r2SCAN meta-GGA gives PtCaGe (110) in P213, No. 198 an E_vac − E_F of 3.00 eV. r2SCAN meta-GGA gives InLa2Ge2 (110) in P4/mbm, No. 127 an E_vac − E_F of 3.21 eV. r2SCAN meta-GGA predicts that Cu6Ca2P5 (107) in I4/mmm, No. 139 has an E_vac − E_F of 4.17 eV. r2SCAN meta-GGA gives manganese monogermanide (10-10) in P63/mmc, No. 194 an E_vac − E_F of 4.72 eV. r2SCAN meta-GGA predicts that Ga2Fe5Si (100) in C2/m, No. 12 has an E_vac − E_F of 4.13 eV. r2SCAN meta-GGA gives the (150) surface of Hf3ZnO in Cmcm an E_vac − E_F of 3.74 eV. r2SCAN meta-GGA gives In4Nd3Li2 (112) in C2/m, No. 12 an E_vac − E_F of 3.57 eV. r2SCAN meta-GGA gives Ru2CaGeN (001) in Cmcm, No. 63 an E_vac − E_F of 3.27 eV.